Relaxed structures from a DFT study of an ordered monolayer of the carboxylic acid C7H5F9O2 (R-COOH → RCOO* + ½ H2, R = 1H,1H,2H,2H-perfluorohexyl) on bare RuAl(110)

They can include metastable forms, forms that only their symmetry keeps from distorting, and reference structures, such as a clean host or a free molecule. Many lattices were held, and may come from another functional. Learned potentials proposed many of the starting structures, and made any amorphous part.

A slab (20 Al, 14 C, 18 F, 8 H, 4 O and 20 Ru atoms), relaxed in rev-vdW-DF2 with the first 20 atoms held:
84
Lattice="-8.9303 8.4196 0 -2.9768 -4.2098 0 0 0 36" pbc="T T F"
Ru -2.977 -2.105 1
Al -4.465 0 1
Al -1.488 0 1
Ru -8.93 2.105 1
Ru -5.954 2.105 1
Ru -2.977 2.105 1
Al -10.419 4.21 1
Al -7.442 4.21 1
Al -4.465 4.21 1
Ru -8.93 6.315 1
Al -4.465 -2.105 3.105
Al -1.488 -2.105 3.105
Ru -5.954 0 3.105
Ru -2.977 0 3.105
Ru 0 0 3.105
Al -7.442 2.105 3.105
Al -4.465 2.105 3.105
Ru -8.93 4.21 3.105
Ru -5.954 4.21 3.105
Al -7.442 6.315 3.105
Ru -2.969 -2.113 5.231
Al -7.439 0.004 5.184
Al -4.452 -0.004 5.197
Al -1.519 -0.005 5.216
Ru -8.943 2.124 5.235
Ru -5.943 2.1 5.198
Ru -2.981 2.104 5.209
Al -10.448 4.199 5.184
Al -7.416 4.208 5.166
Ru -8.939 6.288 5.289
Ru -8.884 4.208 7.249
Ru -3.007 -4.17 7.253
Al -4.46 -2.063 7.313
Ru -5.954 0.003 7.28
Al -7.417 2.073 7.303
Al -4.463 2.116 7.344
Ru -5.94 4.171 7.259
Ru -3 0.055 7.399
Al -1.524 -2.114 7.475
Al -7.389 6.35 7.478
O -9.805 7.049 9.17
O -7.195 5.928 9.328
O -8.8 4.333 9.356
O -2.544 0.111 9.538
C -1.441 -0.413 9.858
C -7.961 5.086 9.932
F -7.378 1.922 10.391
H -11.524 4.021 10.911
H -3.756 -3.054 11.14
F -6.048 -0.232 11.127
C -0.676 0.063 11.079
F -5.804 3.302 11.113
C -7.857 5 11.432
C -6.949 2.632 11.497
F -4.381 1.111 11.732
H -8.99 3.17 11.662
H -6.909 5.443 11.756
H -8.667 5.617 11.848
C -8.028 3.589 11.981
H -1.375 -1.661 12.249
C -5.536 0.509 12.15
C -1.187 -0.582 12.386
C -6.552 1.6 12.583
F -4.326 -1.424 12.703
H -2.134 -0.125 12.701
F -7.702 0.98 13.012
F -10.824 3.411 13.109
H -8.018 3.628 13.081
C -5.131 -0.491 13.273
C -9.117 8.002 13.52
F -6.019 2.281 13.648
F -6.192 -1.121 13.814
F -3.064 -3.308 13.898
F -4.437 0.126 14.255
F -9.33 5.838 14.457
C -9.445 7.166 14.795
F -1.812 -0.999 15.146
F -10.204 3.105 15.675
C -8.54 7.432 16.041
F -2.814 -3.928 16.486
F -8.436 5.201 16.943
C -8.757 6.475 17.259
F -10.037 6.515 17.687
F -7.952 6.883 18.266

A slab (20 Al, 14 C, 18 F, 8 H, 4 O and 20 Ru atoms), relaxed in rev-vdW-DF2 with the first 20 atoms held:
84
Lattice="-8.9303 8.4196 0 -2.9768 -4.2098 0 0 0 36" pbc="T T F"
Ru -2.977 -2.105 1
Al -4.465 0 1
Al -1.488 0 1
Ru -8.93 2.105 1
Ru -5.954 2.105 1
Ru -2.977 2.105 1
Al -10.419 4.21 1
Al -7.442 4.21 1
Al -4.465 4.21 1
Ru -8.93 6.315 1
Al -4.465 -2.105 3.105
Al -1.488 -2.105 3.105
Ru -5.954 0 3.105
Ru -2.977 0 3.105
Ru 0 0 3.105
Al -7.442 2.105 3.105
Al -4.465 2.105 3.105
Ru -8.93 4.21 3.105
Ru -5.954 4.21 3.105
Al -7.442 6.315 3.105
Ru -2.99 -2.119 5.213
Al -4.449 -0.002 5.189
Al -1.511 -0.01 5.243
Ru -8.921 2.121 5.211
Ru -5.943 2.11 5.209
Ru -2.985 2.102 5.214
Al -10.422 4.21 5.229
Al -7.421 4.222 5.243
Al -4.48 4.214 5.189
Ru -8.932 6.314 5.22
Ru -5.951 0 7.248
Al -4.477 -2.08 7.293
Al -7.423 2.076 7.279
Al -4.467 2.107 7.34
Al -10.444 6.234 7.284
Al -7.426 6.386 7.287
Ru -2.971 -0.006 7.434
Ru -0.081 -0.021 7.389
Ru -8.855 4.225 7.382
Ru -5.961 4.225 7.424
O -2.629 -0.091 9.506
O -0.354 -0.089 9.494
O -8.584 4.135 9.485
O -6.311 4.256 9.499
C -1.488 -0.12 10.083
C -7.448 4.1 10.067
H -6.927 1.682 11.194
H -5.515 2.732 11.478
C -7.415 3.792 11.545
C -1.515 -0.193 11.592
C -6.556 2.538 11.782
H -8.784 6.826 11.775
H -2.335 -0.871 11.88
H -8.441 3.649 11.91
H -1.805 0.805 11.969
H -11.303 4.317 12.007
H -6.968 4.644 12.079
C -9.115 7.787 12.205
F -5.757 -0.017 12.729
C -6.575 2.146 13.245
F -4.291 1.517 13.382
C -5.556 1.028 13.602
F -7.832 1.678 13.599
C -9.268 7.613 13.704
F -1.288 -1.776 13.97
F -6.307 3.238 14.037
F -9.927 3.818 14.018
F -7.653 5.919 13.996
F -0.784 0.365 14.277
C -7.956 7.187 14.426
F -3.999 -1.187 14.52
F -6.706 -0.374 15.145
C -5.637 0.467 15.062
C -4.366 -0.328 15.501
F -3.339 0.508 15.76
F -5.813 1.487 15.95
C -7.985 7.191 15.986
F -8.585 3.124 16.317
F -11.119 4.265 16.422
F -6.507 5.327 16.37
F -9.044 6.441 16.412
F -4.64 -1.035 16.618
C -9.678 2.416 16.679
F -9.836 2.522 18.019

A slab (20 Al, 14 C, 18 F, 8 H, 4 O and 20 Ru atoms), relaxed in rev-vdW-DF2 with the first 20 atoms held:
84
Lattice="2.9768 8.4196 0 -5.9535 4.2098 0 0 0 36" pbc="T T F"
Ru -2.977 2.105 1
Ru 0 2.105 1
Al -4.465 4.21 1
Al -1.488 4.21 1
Al 1.488 4.21 1
Ru -2.977 6.315 1
Ru 0 6.315 1
Al -1.488 8.42 1
Al 1.488 8.42 1
Ru -2.977 10.524 1
Ru 0 0 3.105
Al -1.488 2.105 3.105
Ru -2.977 4.21 3.105
Ru 0 4.21 3.105
Al -4.465 6.315 3.105
Al -1.488 6.315 3.105
Al 1.488 6.315 3.105
Ru -2.977 8.42 3.105
Ru 0 8.42 3.105
Al -1.488 10.524 3.105
Ru -2.973 2.122 5.21
Ru -0.004 2.097 5.21
Al -4.486 4.21 5.238
Al 1.474 4.198 5.188
Ru -2.951 6.287 5.236
Ru -0.02 6.311 5.236
Al -1.489 8.417 5.173
Al 1.494 8.42 5.201
Ru -2.98 10.528 5.187
Al -1.462 4.196 5.258
Ru -2.975 8.437 7.248
Al -1.472 2.117 7.327
Al -4.464 6.321 7.264
Al 1.5 6.353 7.264
Ru -0.02 8.469 7.263
Al -1.522 10.516 7.27
Ru -5.949 4.216 7.445
Ru -3.036 4.179 7.352
Ru 0.055 4.181 7.418
Al -1.486 6.29 7.466
O -1.208 6.491 9.334
O -5.556 4.182 9.525
O -3.277 4.236 9.465
O 0.007 4.596 9.499
C -0.509 5.638 10.007
C -4.401 4.219 10.074
H 0.166 8.05 11.133
H -4.119 6.478 11.448
C -0.233 5.925 11.46
C -4.363 4.298 11.58
H 0.788 5.575 11.677
C -0.403 7.405 11.824
H -1.461 7.703 11.765
H 0.186 1.74 11.879
H -3.358 4.014 11.922
C -4.698 5.736 12.025
H -2.121 12.018 12.006
H -0.909 5.299 12.07
F 0.477 9.979 12.989
C 0.106 7.652 13.23
F 1.484 7.485 13.268
F -4.086 8.248 13.401
C -4.34 5.898 13.489
F -2.968 5.77 13.642
F -1.543 9.321 13.633
C -0.201 9.079 13.782
F -0.138 3.233 13.905
F -0.436 6.735 14.099
C -4.747 7.269 14.106
F -4.928 4.901 14.232
F -2.655 3.315 15.062
C 0.174 9.34 15.278
F 1.521 9.187 15.421
F 1.737 5.643 15.621
C -4.439 7.457 15.627
C -3.181 2.335 15.829
F -3.096 7.314 15.823
F -1.544 10.908 15.881
F -0.462 8.433 16.074
C 1.104 4.625 16.243
F -0.231 4.812 16.162
F -5.098 6.497 16.338
F -2.684 2.454 17.081
F 1.46 4.631 17.548

A slab (12 Al, 7 C, 9 F, 4 H, 2 O and 12 Ru atoms), relaxed in rev-vdW-DF2 with the first 12 atoms held:
46
Lattice="-5.9535 4.2098 0 -2.9768 -4.2098 0 0 0 36" pbc="T T F"
Ru -2.977 -2.105 1
Al -7.442 0 1
Al -4.465 0 1
Al -1.488 0 1
Ru -5.954 2.105 1
Ru -2.977 2.105 1
Al -4.465 -2.105 3.105
Al -1.488 -2.105 3.105
Ru -5.954 0 3.105
Ru -2.977 0 3.105
Ru 0 0 3.105
Al -4.465 2.105 3.105
Ru -5.934 -2.109 5.248
Ru -2.996 -2.102 5.236
Al -7.444 0.001 5.177
Al -4.458 0.005 5.195
Al -1.493 -0.002 5.195
Ru -5.95 2.106 5.196
Ru -5.977 0.02 7.258
Ru -2.988 0.002 7.335
Al -7.438 2.103 7.304
Al -4.469 2.102 7.336
Ru -5.94 4.189 7.269
Al -4.473 -2.12 7.525
O -4.382 -1.991 9.416
O -3.026 -0.186 9.461
C -3.689 -1.1 10.033
F -0.345 -0.261 11.032
C -3.699 -1.124 11.542
F -7.741 1.21 11.647
H -2.015 1.351 11.674
H -2.723 -0.781 11.905
H -4.439 -0.373 11.862
C -3.002 -3.547 12.007
C -4.081 -2.472 12.153
F -5.293 1.888 12.525
F -6.569 -0.913 12.728
H -4.291 -2.329 13.223
C -8.739 -0.125 13.336
C -4.77 2.885 13.292
F -1.029 -0.607 13.744
F -8.289 0.759 14.286
F -3.701 1.119 14.465
C -4.408 2.26 14.681
F -6.616 -1.111 15.407
F -5.516 1.949 15.384

A slab (12 Al, 7 C, 9 F, 4 H, 2 O and 12 Ru atoms), relaxed in rev-vdW-DF2 with the first 12 atoms held:
46
Lattice="-5.9535 4.2098 0 -2.9768 -4.2098 0 0 0 36" pbc="T T F"
Ru -2.977 -2.105 1
Al -7.442 0 1
Al -4.465 0 1
Al -1.488 0 1
Ru -5.954 2.105 1
Ru -2.977 2.105 1
Al -4.465 -2.105 3.105
Al -1.488 -2.105 3.105
Ru -5.954 0 3.105
Ru -2.977 0 3.105
Ru 0 0 3.105
Al -4.465 2.105 3.105
Ru -5.958 -2.1 5.203
Ru -2.959 -2.105 5.23
Al -7.429 0.006 5.164
Al -4.449 0.008 5.206
Al -1.52 0.013 5.208
Ru -5.971 2.121 5.241
Ru -8.891 -0.018 7.224
Al -4.455 -2.109 7.293
Ru -5.975 -0.045 7.258
Al -4.464 2.062 7.329
Ru -2.965 0.028 7.412
Al -7.44 2.102 7.503
O -1.593 -2.118 9.405
O -2.845 -0.242 9.519
C -2.214 -1.2 10.061
F -7.659 -0.355 11.034
C -2.167 -1.249 11.566
H -3.426 -3.022 11.76
F -6.131 1.069 11.796
H -1.152 -0.952 11.872
H -2.869 -0.501 11.951
C -7.37 0.527 12.056
C -2.5 -2.61 12.19
F -3.451 1.88 12.365
F -4.926 -0.892 13.142
H -2.689 -2.446 13.261
C -6.16 -1.445 13.367
C -7.228 -0.31 13.369
F -5.475 3.338 13.65
F -6.916 0.549 14.393
F -2.128 0.967 14.493
C -3.059 1.941 14.691
F -4.223 1.352 15.025
F -5.624 -1.491 15.714

A slab (12 Al, 7 C, 9 F, 4 H, 2 O and 12 Ru atoms), relaxed in rev-vdW-DF2 with the first 12 atoms held:
46
Lattice="-5.9535 4.2098 0 -2.9768 -4.2098 0 0 0 36" pbc="T T F"
Ru -2.977 -2.105 1
Al -7.442 0 1
Al -4.465 0 1
Al -1.488 0 1
Ru -5.954 2.105 1
Ru -2.977 2.105 1
Al -4.465 -2.105 3.105
Al -1.488 -2.105 3.105
Ru -5.954 0 3.105
Ru -2.977 0 3.105
Ru 0 0 3.105
Al -4.465 2.105 3.105
Ru -2.965 -2.11 5.23
Al -7.439 -0.001 5.168
Al -4.444 0.002 5.217
Ru -5.959 2.112 5.218
Ru -2.987 2.105 5.192
Al -1.505 0.006 5.256
Al -4.511 -2.151 7.245
Al -1.409 -1.964 7.334
Ru -5.99 -0.066 7.252
Ru -8.799 0.027 7.308
Al -4.488 2.046 7.301
Ru -3.021 0.02 7.455
O -1.99 -2.629 9.018
O -3.15 -0.765 9.503
C -2.74 -1.915 9.822
H -8.224 -0.288 10.591
H -4.195 -2.895 10.996
C -3.142 -2.573 11.116
C -8.181 0.444 11.413
H -7.137 0.781 11.492
H -3.129 -1.824 11.921
F -4.798 1.806 11.982
F -0.891 -0.806 12.609
C -8.537 -0.276 12.69
F -6.273 -1.013 12.84
C -4.585 2.742 12.969
F -3.739 -0.055 13.606
F -2.577 -3.632 13.767
C -4.699 2.035 14.354
F -5.958 1.521 14.477
C -3.679 0.87 14.595
F -2.417 1.346 14.665
F -4.489 2.944 15.348
F -3.982 0.267 15.765

A slab (28 Al, 14 C, 18 F, 8 H, 4 O and 28 Ru atoms), relaxed in rev-vdW-DF2 with the first 28 atoms held:
100
Lattice="-8.9303 4.2098 0 -2.9768 -8.4196 0 0 0 36" pbc="T T F"
Ru -5.954 -6.315 1
Ru -2.977 -6.315 1
Al -10.419 -4.21 1
Al -7.442 -4.21 1
Al -4.465 -4.21 1
Al -1.488 -4.21 1
Ru -8.93 -2.105 1
Ru -5.954 -2.105 1
Ru -2.977 -2.105 1
Al -7.442 0 1
Al -4.465 0 1
Al -1.488 0 1
Ru -8.93 2.105 1
Ru -5.954 2.105 1
Al -4.465 -6.315 3.105
Ru -8.93 -4.21 3.105
Ru -5.954 -4.21 3.105
Ru -2.977 -4.21 3.105
Al -10.419 -2.105 3.105
Al -7.442 -2.105 3.105
Al -4.465 -2.105 3.105
Al -1.488 -2.105 3.105
Ru -8.93 0 3.105
Ru -5.954 0 3.105
Ru -2.977 0 3.105
Ru 0 0 3.105
Al -7.442 2.105 3.105
Al -4.465 2.105 3.105
Ru -5.961 -6.299 5.21
Ru -2.976 -6.314 5.202
Ru -8.923 -2.121 5.212
Ru -5.956 -2.124 5.209
Ru -2.972 -2.117 5.207
Al -10.416 0.001 5.201
Al -7.435 -0.001 5.188
Al -4.473 0.003 5.187
Al -1.487 0.001 5.204
Ru -8.934 2.119 5.206
Ru -5.952 2.127 5.205
Al -10.426 -4.205 5.257
Al -7.441 -4.209 5.263
Al -4.464 -4.211 5.253
Al -4.46 -6.359 7.271
Al -7.447 -6.276 7.33
Al -10.424 -2.073 7.277
Al -7.436 -2.15 7.339
Al -4.463 -2.085 7.279
Al -1.489 -2.11 7.325
Ru -8.901 -0.009 7.279
Ru -5.954 -0.003 7.299
Ru -3.003 0.003 7.277
Al -7.444 2.076 7.277
Ru -8.999 -4.211 7.423
Ru -5.886 -4.214 7.434
Ru -2.986 -4.206 7.403
Ru -8.925 4.203 7.428
O -3.292 -4.383 9.459
O -9.315 -4.267 9.53
O -11.588 -4.248 9.513
O -5.556 -4.218 9.556
C -4.406 -4.351 10.087
C -10.455 -4.327 10.099
F -4.892 -0.563 10.531
F -7.083 -6.405 10.787
F -6.755 1.451 10.833
F -2.109 0.38 11.023
F -2.679 -1.731 11.178
H -2.454 -5.616 11.459
C -10.494 -4.489 11.61
C -4.312 -4.507 11.594
H -8.34 -4.558 11.705
C -2.841 -0.502 11.734
C -4.37 -0.138 11.721
H -2.234 -3.897 11.755
H -4.973 -5.335 11.894
C -4.643 1.386 11.88
H -8.392 3.315 11.871
C -2.863 -4.759 12.014
H -10.678 -3.495 12.047
C -6.115 1.864 11.993
H -4.72 -3.597 12.065
C -9.196 -5.05 12.191
F -4.966 -0.843 12.727
F -9.405 -1.54 12.975
F -2.365 -0.542 12.996
F -6.73 1.193 13.032
F -3.964 1.811 13.001
H -9.134 -4.863 13.273
C -2.69 -5.03 13.488
F -3.217 -6.266 13.836
F -9.677 0.495 13.818
C -10.113 -0.801 13.898
F -3.343 -4.088 14.254
F -7.404 -1.305 14.876
F -9.848 -2.734 15.258
C -9.764 -1.369 15.308
C -8.331 -1.006 15.816
F -8.241 0.306 16.118
F -10.658 -0.909 16.229
F -8.064 -1.723 16.93

A slab (28 Al, 14 C, 18 F, 8 H, 4 O and 28 Ru atoms), relaxed in rev-vdW-DF2 with the first 28 atoms held:
100
Lattice="-8.9303 4.2098 0 -2.9768 -8.4196 0 0 0 36" pbc="T T F"
Ru -5.954 -6.315 1
Ru -2.977 -6.315 1
Al -10.419 -4.21 1
Al -7.442 -4.21 1
Al -4.465 -4.21 1
Al -1.488 -4.21 1
Ru -8.93 -2.105 1
Ru -5.954 -2.105 1
Ru -2.977 -2.105 1
Al -7.442 0 1
Al -4.465 0 1
Al -1.488 0 1
Ru -8.93 2.105 1
Ru -5.954 2.105 1
Al -4.465 -6.315 3.105
Ru -8.93 -4.21 3.105
Ru -5.954 -4.21 3.105
Ru -2.977 -4.21 3.105
Al -10.419 -2.105 3.105
Al -7.442 -2.105 3.105
Al -4.465 -2.105 3.105
Al -1.488 -2.105 3.105
Ru -8.93 0 3.105
Ru -5.954 0 3.105
Ru -2.977 0 3.105
Ru 0 0 3.105
Al -7.442 2.105 3.105
Al -4.465 2.105 3.105
Ru -5.957 -6.322 5.196
Ru -2.955 -6.318 5.228
Al -10.386 -4.215 5.239
Al -7.454 -4.21 5.206
Al -4.476 -4.22 5.17
Ru -8.933 -2.113 5.217
Ru -5.936 -2.102 5.248
Ru -3.003 -2.107 5.237
Al -10.399 0.011 5.176
Al -7.457 -0.002 5.184
Al -4.45 0.002 5.228
Al -1.503 0.001 5.223
Ru -8.931 2.128 5.194
Ru -5.949 2.101 5.2
Ru -2.979 -4.192 7.232
Al -4.479 -6.323 7.279
Ru -5.934 -4.233 7.267
Al -7.465 -2.12 7.326
Al -1.481 -2.07 7.296
Ru -8.951 0.017 7.293
Ru -6.005 0.013 7.265
Al -7.446 2.1 7.307
Al -4.48 2.101 7.324
Ru -8.911 4.174 7.283
Ru -8.908 -4.254 7.435
Al -10.394 -2.085 7.375
Ru -2.996 0.043 7.414
Al -4.473 -2.093 7.526
O -11.06 -2.707 9.068
O -4.309 -2.105 9.426
O -3.142 -0.176 9.537
O -9.337 -4.069 9.58
C -10.371 -3.435 9.914
C -3.784 -1.129 10.08
F -6.541 -0.643 10.214
F -9.136 -0.577 10.582
H -4.065 -7.375 10.841
F -0.987 -2.131 10.876
H -3.159 -5.872 11.052
C -10.891 -3.455 11.333
F -7.329 1.668 11.251
C -3.28 -6.892 11.447
H -4.866 0.919 11.523
H -11.005 -4.504 11.642
C -3.984 -1.082 11.579
C -6.445 -0.495 11.589
F -2.362 -3.637 11.683
C -9 0.045 11.795
C -1.153 -3.054 11.854
H -4.254 -2.079 11.947
F -5.926 -6.228 11.999
H -10.109 -3.027 11.981
C -5.059 -0.062 11.985
C -7.535 0.53 11.994
F -6.778 -1.715 12.149
H -3.043 -0.765 12.051
F -4.655 -4.574 12.749
F -9.3 -0.853 12.78
C -3.783 -6.786 12.866
C -5.042 -5.868 12.986
F -1.134 -2.43 13.052
H -5.045 0.07 13.076
F -7.384 0.86 13.317
F -1.15 0.383 13.362
F -7.772 -4.822 13.472
F -2.819 -6.278 13.711
C -5.805 -5.901 14.346
C -6.905 -4.801 14.514
F -3.452 1.306 14.474
F -6.357 -3.571 14.603
F -4.92 -5.754 15.373
F -7.595 -5.047 15.651

A slab (28 Al, 14 C, 18 F, 8 H, 4 O and 28 Ru atoms), relaxed in rev-vdW-DF2 with the first 28 atoms held:
100
Lattice="8.9303 8.4196 0 -5.9535 4.2098 0 0 0 36" pbc="T T F"
Ru -2.977 2.105 1
Ru 0 2.105 1
Al -4.465 4.21 1
Al -1.488 4.21 1
Al 1.488 4.21 1
Al 4.465 4.21 1
Ru -2.977 6.315 1
Ru 0 6.315 1
Ru 2.977 6.315 1
Ru 5.954 6.315 1
Al 1.488 8.42 1
Al 4.465 8.42 1
Al 7.442 8.42 1
Ru 2.977 10.524 1
Ru 0 0 3.105
Al -1.488 2.105 3.105
Al 1.488 2.105 3.105
Ru -2.977 4.21 3.105
Ru 0 4.21 3.105
Ru 2.977 4.21 3.105
Al -1.488 6.315 3.105
Al 1.488 6.315 3.105
Al 4.465 6.315 3.105
Ru 0 8.42 3.105
Ru 2.977 8.42 3.105
Ru 5.954 8.42 3.105
Al 1.488 10.524 3.105
Al 4.465 10.524 3.105
Ru 0.012 2.095 5.198
Al -4.482 4.198 5.204
Al -1.478 4.208 5.197
Al 1.483 4.21 5.199
Al 4.462 4.216 5.194
Ru -2.977 6.307 5.204
Ru -0.006 6.325 5.203
Ru 2.973 6.323 5.198
Ru 5.975 6.331 5.24
Al 1.494 8.417 5.221
Al 4.469 8.416 5.212
Ru 2.964 10.517 5.231
Ru 5.952 10.513 5.199
Al 7.464 8.422 5.254
Al 1.485 2.116 7.319
Al -1.472 2.167 7.265
Ru -2.99 4.212 7.281
Ru 0.006 4.225 7.317
Ru 2.972 4.216 7.295
Al -1.509 6.297 7.335
Al 1.49 6.292 7.318
Al 4.477 6.319 7.287
Ru -0.025 8.355 7.289
Al 4.439 10.54 7.304
Ru -0.014 0.025 7.442
Ru 2.983 8.367 7.354
Ru 5.996 8.473 7.364
Al 1.483 10.505 7.411
O 1.067 9.973 9.221
O 8.534 8.422 9.528
O 2.809 8.564 9.481
O 6.265 8.595 9.458
C 1.844 9.23 9.948
C 7.387 8.589 10.065
F 2.566 3.294 10.418
F -0.689 7.872 10.558
F 3.511 5.797 10.814
F 0.861 5.477 11.133
H 5.835 6.294 11.213
C 1.602 9.211 11.44
F 0.187 3.428 11.549
C 7.374 8.835 11.561
H 5.637 10.14 11.601
C 2.525 3.823 11.68
H -0.826 1.212 11.773
C 3.667 4.877 11.822
H 1.85 8.211 11.828
H 5.248 8.43 11.819
C -0.821 8.56 11.754
C 1.082 4.386 11.9
C 0.203 9.673 11.859
H 2.348 9.896 11.877
H 7.761 7.934 12.066
C 5.984 9.207 12.075
F 2.705 2.814 12.58
F -0.633 7.639 12.764
H 6.155 5.807 12.905
F 3.505 5.53 13.021
F 0.879 4.707 13.194
C 5.986 9.413 13.573
F 4.121 10.879 13.56
F 3.737 8.697 13.748
F -2.104 2.032 13.915
C 4.571 9.715 14.144
F 6.45 8.281 14.23
F 2.032 9.929 15.547
C 4.433 9.851 15.694
F 3.083 11.832 15.887
F 4.497 8.604 16.244
C 3.092 10.512 16.162
F 5.452 10.606 16.195
F 2.962 10.346 17.495
